First-principles data

According to DFT (r2SCAN), a neutral vacant O site (Va<sub>O</sub>) (site 2 of 5) in CaGe<sub>2</sub>O<sub>5</sub> (P-1, No. 2) (32 atoms per supercell, pure elements as reference) has a formation energy E<sub>f</sub> of 4.0 eV.

According to HSE03, the (110) surface of TiS<sub>2</sub> (Pca2<sub>1</sub>, No. 29) (12.7 Å thick film) has a CBM depth below vacuum of 4.6 eV.

At the DFT (PBEsol) level, the (001) surface of AuTeI (P2<sub>1</sub>/c, No. 14) (10.7 Å thick film) shows a computed direct band gap of 0.931 eV. In experiments on bulk AuTeI (P21/c), the optical gap is 0.9 eV (approximate value, spectral reflectance).

At the DFT (PBEsol) level, the (10-10) surface of Mo<sub>3</sub>CrN<sub>4</sub> (P-3m1, No. 164) (4.9 Å thick film) (remark: doubtful) shows a mean NN distance of 2.028 angstrom, an extent of the slab's atomic coordinates along the surface normal of 4.111 angstrom and a smallest interatomic separation of 1.909 angstrom.

According to DFT (PBE), the (11-20) surface of CdHgSSe (P3m1, No. 156) (6.5 Å thick film) has a CBM depth below vacuum of 4.3 eV.

At the DFT (PBE) level, ScInO<sub>3</sub> (R-3, No. 148) shows a cell volume per atom of 13 Å3/atom.

According to vdW-DF, the (001) surface of ordered Sn<sub>0.25</sub>Ge<sub>0.75</sub> (C2/m, No. 12) (d<sub>slab</sub> = 21.4 Å, hydrogen termination) (remark: doubtful) has an average DOS within approximately ±0.2 eV of the Fermi level of 0.015 states/eV per atom.

According to MACE-MPA-0 (machine-learned potential), the (100) surface of YAlSi (Cmcm) (6.0 Å film) has an E<sub>surf</sub> of 1.3 J/m2.